Computed values

With HSE06-D3(BJ)//r2SCAN+rVV10, we obtain for the reaction Ru(cymene)(chd) → Ru(cymene)* + chd (Ru(cymene)(chd) = (1,3-cyclohexadiene)(p-cymene)ruthenium) on amorphous Al2O3 with 7.2 OH/nm² (slab cell with a surface area of 1.11 nm²) (remark: not checked against measurements; one patch of a glass that a learned potential made; the adsorbed product is no minimum; the slab has a lower form) an E(adsorbed products) − E(separated reactants) of 1.28 eV. Calculations on W at an interstitial site in zinc(II) selenide with HSE06 yield a distance between W and its nearest neighbor Se in the +3 charge state of 2.73 angstrom, a distance between W and its nearest neighbor Zn in the +2 charge state of 2.60 angstrom, a distance between W and its nearest neighbor Zn in the +1 charge state of 2.58 angstrom and a distance between W and its nearest neighbor Zn in the 0 charge state of 2.58 angstrom. Calculations on the reaction Si3H8 → SiH(SiH3)2* + H* (opening one of the surface's Si-Si bonds) on H-terminated Si(100)-(2×1), one H per surface dimer atom (in-plane cell area 1.18 nm², pressure of the gas 10 Pa) with transition-state theory on optB88-vdW//r2SCAN+rVV10 (remark: r2SCAN+rVV10 missed its lab check on sticking probabilities; with estimated vibrations) yield a common logarithm of the net per-site reaction rate in s⁻¹ at 150 °C, competition from other reactions ignored of -19.3, a common logarithm of the net per-site reaction rate in s⁻¹ at 250 °C, competition from other reactions ignored of -15.5, a common logarithm of the net per-site reaction rate in s⁻¹ at 350 °C, competition from other reactions ignored of -13.0 and a common logarithm of the net per-site reaction rate in s⁻¹ at 450 °C, competition from other reactions ignored of -11.1. With ωB97X-D3(BJ), we obtain for gaseous SnCl2(CO)⁻ (doublet, in loosely held pieces, anion of: carbonyldichlorotin) a Hirshfeld atomic charge of Sn of -0.13 e, a Hirshfeld charge on each Cl atom of -0.40 e, a Hirshfeld ρ_s(Sn) of 0.88 and a Hirshfeld spin population on each Cl atom of 0.06.